First-principles data

[HSE03] MoCo2Cu (space group No. 139): volume = 11.5 Å³ per atom